Within transition-state theory on ωB97M-V//r²SCAN+rVV10, the etch step (*Si)2(*SiH)SiH + HF(g) + H2O(g) → (*Si)2(*SiH)SiF + H2(g) + H2O(g) (HF replacing H, with H2O as the proton's relay) on H-terminated Si(100)-(2×1), one H per dimer atom (1.18 nm² supercell) (remark: r2SCAN+rVV10 missed its lab check on barriers) is found to have a log10 k (k in s⁻¹) at 25 °C, starting from the adsorbed state of -9.9, a log10 k (k in s⁻¹) at 250 °C, starting from the adsorbed state of -0.6 and a log10 k (k in s⁻¹) at 600 °C, starting from the adsorbed state of 4.3.